## Ba3In2O6 [I4/mmm], +1.5% shear strain between [110] and [001]
r²SCAN results
remark: without LO-TO splitting
highest Γ-point phonon frequency: 567 cm⁻¹

## In3Al4P4Sb3 [R3m]
PBEsol results
remark: without LO-TO splitting
highest Γ-point phonon frequency: 407 cm⁻¹